Computed values

Within MACE-MPA-0 (machine-learned potential), the (0001) surface of hcp Rh (P63/mmc) (6.5 Å film) is found to have a surface energy σ of 1.75 J/m^2. Within vdW-DF2, In₂Si₂O₇ (C2/m) is found to have an E_f of -2.28 eV/atom.